DFT results

Calculations on Fe migration by the vacancy mechanism in RhSi [Pnma] (on Rh's site, paired with a vacancy of Rh, axes b < a < c) with PBEsol on r2SCAN geometries yield a magnetic moment of Fe at the transition state of 0.42 Bohr magnetons. With optB86b-vdW on r2SCAN geometries, we obtain for an interstitial iron atom in hexagonal Ti₂AlN [P6₃/mmc] a local magnetic moment on Fe of 0.9 Bohr magnetons. Calculations on vacancy-mediated iron diffusion in trigonal tantalum hemicarbide [P3̄m1] (replacing tantalum, with a tantalum-site vacancy as its partner) with r²SCAN yield a Fe magnetic moment in the lowest-energy configuration of 2.79 Bohr magnetons, a ground-state relaxation volume of -5.8 Å³ and a minimum Fe-C distance in the ground state of 2.12 Å. With r²SCAN, we obtain for vacancy-mediated iron diffusion in hexagonal vanadium aluminum carbide [P6₃/mmc] (replacing aluminum, with an aluminum-site vacancy as its partner) a magnetic moment of Fe at the transition state of 2.96 Bohr magnetons, a defect relaxation volume in the saddle-point configuration of -0.7 Å³, a closest Fe-Al contact in the saddle-point configuration of 2.43 Å and a closest Fe-V contact in the saddle-point configuration of 2.45 Å. Calculations on vacancy-mediated iron diffusion in cubic titanium carbide [Fm3̄m] (replacing titanium, with a titanium-site vacancy as its partner) with PBEsol on r2SCAN geometries yield a magnetic moment of Fe at the transition state of 0.93 Bohr magnetons.